DFT results

Task: estimate the r2SCAN result for Ti4B2N [P-3m1].
Answer: magnetization M 0.00 Bohr magnetons per atom

Task: estimate the r2SCAN result for Nb2Ni3P4 [Pnma, orthorhombic].
Answer: magnetization M 0.00 Bohr magnetons per atom

Q: What does LAK give for brizziite (sodium antimonate)?
A: The magnetization M is 0.00 Bohr magnetons per atom.

Q: What does r²SCAN+rVV10 give for Nb2SSe8V [P2_1/m, monoclinic]?
A: The magnetization M is 0.00 Bohr magnetons per atom.

Q: What does r2SCAN give for DyZr3N2 [R-3m] (remark: 4f moments left out)?
A: The magnetization M is 0.00 Bohr magnetons per atom.

Task: estimate the r2SCAN result for AgNbO5Ti [I4/mmm, tetragonal].
Answer: magnetization M 0.00 Bohr magnetons per atom

Task: estimate the r2SCAN result for MoN4Y2 [P2_1/c, monoclinic].
Answer: magnetization M 0.00 Bohr magnetons per atom

Task: estimate the r2SCAN result for GeO2 [I4/m].
Answer: magnetization M 0.00 Bohr magnetons per atom

Task: estimate the r2SCAN result for CrGe2 [Pnma, orthorhombic].
Answer: magnetization M 0.00 Bohr magnetons per atom

Q: What does r²SCAN+rVV10 give for AsSc3Se6 [C2/c, monoclinic]?
A: The magnetization M is 0.00 Bohr magnetons per atom.

Q: What does r²SCAN+U give for Cu2La2O5 [Pmmn, orthorhombic]?
A: The magnetization M is 0.00 Bohr magnetons per atom.

Task: estimate the r2SCAN result for C2Ta2Zr [Fddd, orthorhombic].
Answer: magnetization M 0.00 Bohr magnetons per atom

Task: estimate the r2SCAN result for GaZr3N5 [Cm] (remark: the magnetic order is undecided).
Answer: magnetization M 0.00 Bohr magnetons per atom

Task: estimate the r2SCAN result for Cs9O21Os4 [P1, triclinic] (remark: the magnetic order is undecided).
Answer: magnetization M 0.03 Bohr magnetons per atom

Q: What does r²SCAN+rVV10 give for Li3Bi [P63/mmc]?
A: The magnetization M is 0.00 Bohr magnetons per atom.

Q: What does r2SCAN give for HfN3NiY [P4/nmm, tetragonal]?
A: The magnetization M is 0.00 Bohr magnetons per atom.

Task: estimate the r²SCAN+rVV10 result for Al2HfS5 [R3m, rhombohedral].
Answer: magnetization M 0.00 Bohr magnetons per atom

Task: estimate the r²SCAN+rVV10 result for AlRu3Sb4 [Cmc2_1, orthorhombic].
Answer: magnetization M 0.00 Bohr magnetons per atom

Task: estimate the r2SCAN result for LaNiMn2N3 [Immm].
Answer: magnetization M 0.00 Bohr magnetons per atom

Task: estimate the r²SCAN+rVV10 result for MoO5W [P2_1, monoclinic].
Answer: magnetization M 0.00 Bohr magnetons per atom

Q: What does r²SCAN+rVV10 give for CrInS5Zn2 [Pm, monoclinic] (remark: the magnetic order is undecided)?
A: The magnetization M is 0.33 Bohr magnetons per atom.

Q: What does r²SCAN+rVV10 give for GaO6SbTi [Fdd2, orthorhombic]?
A: The magnetization M is 0.00 Bohr magnetons per atom.

Q: What does r2SCAN give for Ti2GeO2 [P1] (remark: the magnetic order is undecided)?
A: The magnetization M is 0.01 Bohr magnetons per atom.

Q: What does r²SCAN+rVV10 give for Au3P2Y [C2/c, monoclinic]?
A: The magnetization M is 0.00 Bohr magnetons per atom.